WC gives wurtzite AlN (P6₃mc, No. 186) (+1.12% [11̄00]/[0001] shear strain) a strain energy of 0.457 meV per atom and a stress in shear of 1.240 GPa.